Simulation summary

| compound | symmetry | system | method | remark | result |
|---|---|---|---|---|---|
| dhcp K(10-10) slab | - | 4.1 Å thick | PBE | - | DOS near EF (about ±0.2 eV) 0.822 states/eV per atom |
| rhombohedral hafnium tantalum carbide HfTaC2(11-20) slab | R-3m, rhombohedral | 9.6 Å thick | r2SCAN | - | DOS near EF (about ±0.2 eV) 0.340 states/eV per atom |
| MgPb2 | P-6m2 | (11-20) surface, 3.5 Å film | PBEsol | doubtful | DOS near EF (about ±0.2 eV) 0.442 states/eV per atom |
| orthorhombic ZrTiSn2 intermetallic | Pmn21, orthorhombic | - | PBEsol | - | DOS near EF (about ±0.2 eV) 0.388 states/eV per atom |
| CoNi2 | P-3m1 | (0001) surface, 18.0 Å film | PBEsol | - | DOS near EF (about ±0.2 eV) 1.250 states/eV per atom; spin polarization P close to the Fermi level -74.51 %; largest local magnetic moment (spin contribution) 1.711 μB |
| VCoSi | - | (110) film, about 12 Å thick (on the ordered crystal's own axes), with Ga for the outermost Si | PBE | - | DOS near EF (about ±0.2 eV) 0.563 states/eV per atom; spin polarization P close to the Fermi level 24.54 %; largest local magnetic moment (spin contribution) 1.230 μB |
| hexagonal molybdenum titanium carbide MoTiC2(11-20) slab | P-6m2, hexagonal | 5.4 Å thick | r2SCAN | doubtful: the cells may differ in a second way, such as a distortion that only some of them made, so their differences needn't come from the stated change | DOS near EF (about ±0.2 eV) 0.473 states/eV per atom |
| trigonal hafnium tungsten carbide HfWC | P3m1, trigonal | - | r2SCAN | - | DOS near EF (about ±0.2 eV) 0.246 states/eV per atom; Fermi velocity averaged over the Fermi surface 2.342 10⁵ m/s |
| cubic MoIr3 intermetallic | Pm-3m, cubic | (111) slab, 11.1 Å thick | PBEsol | - | DOS near EF (about ±0.2 eV) 0.686 states/eV per atom |
| GeSiP2 | Cm | - | r2SCAN | - | DOS near EF (about ±0.2 eV) 0.182 states/eV per atom; Fermi velocity averaged over the Fermi surface 13.72 10⁵ m/s |
| tungsten molybdenum silicide WMoSi4 | - | (100)-oriented slab, approximately 8 Å in thickness, {001}-oriented in the parent tetragonal frame, germanium in place of the outermost silicon | WC | - | DOS near EF (about ±0.2 eV) 0.589 states/eV per atom |
| Ag | - | (0001)-oriented slab, thickness ≈ 7 Å, Au substituted for the outermost Ag | SCAN | - | DOS near EF (about ±0.2 eV) 0.284 states/eV per atom |
| hcp Pb(0001) slab | - | 14.6 Å thick | PBEsol | - | DOS near EF (about ±0.2 eV) 0.658 states/eV per atom |
| Tc | - | (0001)-oriented slab, thickness ≈ 9 Å, Re substituted for the outermost Tc | LDA | - | DOS near EF (about ±0.2 eV) 0.761 states/eV per atom |
| hcp Rh | P63/mmc | (0001) surface, 19.5 Å film | LDA | - | DOS near EF (about ±0.2 eV) 1.732 states/eV per atom |
| orthorhombic tungsten molybdenum nitride WMoN2(100) slab | Imm2, orthorhombic | 5.7 Å thick | PBE | doubtful | DOS near EF (about ±0.2 eV) 0.377 states/eV per atom |
| FeB-type YPt | Pnma | (010) surface, 9.0 Å film | PW91 | - | DOS near EF (about ±0.2 eV) 0.574 states/eV per atom |
| tetragonal strontium tin phosphide SrSnP | P4/nmm, tetragonal | - | PBEsol | - | DOS near EF (about ±0.2 eV) 0.268 states/eV per atom |
| NiAs-type PdSb | - | - | PBEsol | - | DOS near EF (about ±0.2 eV) 0.429 states/eV per atom; Fermi velocity averaged over the Fermi surface 8.230 10⁵ m/s |
| C54 TiSi2(001) slab | - | 12.8 Å thick | PBEsol | - | DOS near EF (about ±0.2 eV) 0.589 states/eV per atom |
| orthorhombic hafnium cobalt iridium silicide HfCoIrSi2(110) slab | Cmme, orthorhombic | 7.1 Å thick | PBEsol | - | DOS near EF (about ±0.2 eV) 0.683 states/eV per atom; largest local magnetic moment (spin contribution) 0.001 μB |
| orthorhombic titanium vanadium oxide TiVO4(010) slab | Cmmm, orthorhombic | 13.0 Å thick | LDA | - | DOS near EF (about ±0.2 eV) 0.397 states/eV per atom; spin polarization P close to the Fermi level 98.16 %; largest local magnetic moment (spin contribution) 1.017 μB |
| RuAl2 | P-3m1 | (10-10) surface, 9.9 Å film | PBE | - | DOS near EF (about ±0.2 eV) 0.613 states/eV per atom |
| monoclinic W2Mo5 intermetallic | C2/m, monoclinic | - | PBEsol | - | DOS near EF (about ±0.2 eV) 0.572 states/eV per atom |
| orthorhombic Pd2GeSi(100) slab | Pmn21, orthorhombic | 3.5 Å thick | LDA | - | DOS near EF (about ±0.2 eV) 0.416 states/eV per atom |
| NiFe intermetallic | - | (101)-oriented slab, thickness ≈ 8 Å, Ru substituted for the outermost Fe | WC | - | DOS near EF (about ±0.2 eV) 1.207 states/eV per atom; spin polarization P close to the Fermi level -9.03 %; largest local magnetic moment (spin contribution) 2.643 μB |
| pyrite-type CoTe2(110) slab | - | 8.9 Å thick | r2SCAN | - | DOS near EF (about ±0.2 eV) 0.620 states/eV per atom |
| hcp Cu(0001) slab | P63/mmc, hexagonal | 8.2 Å thick | r2SCAN | - | DOS near EF (about ±0.2 eV) 0.348 states/eV per atom |
| calcium nitride Ca2N | - | (11-20)-oriented slab, around 9 Å in thickness | rVV10 | - | DOS near EF (about ±0.2 eV) 0.364 states/eV per atom |
| cubic iron cobalt silicide FeCo2Si(110) slab | Fm-3m, cubic | 5.9 Å thick | PBEsol | - | DOS near EF (about ±0.2 eV) 0.761 states/eV per atom; spin polarization P close to the Fermi level -23.44 %; largest local magnetic moment (spin contribution) 2.851 μB |
| tetragonal SnSi4C3Ge2(100) slab | I-4m2, tetragonal | 5.2 Å thick | PBEsol | - | DOS near EF (about ±0.2 eV) 0.283 states/eV per atom |
| beta-FeB(001) slab | - | 6.0 Å thick | PBE | - | DOS near EF (about ±0.2 eV) 0.632 states/eV per atom; spin polarization P close to the Fermi level -38.03 %; largest local magnetic moment (spin contribution) 2.049 μB |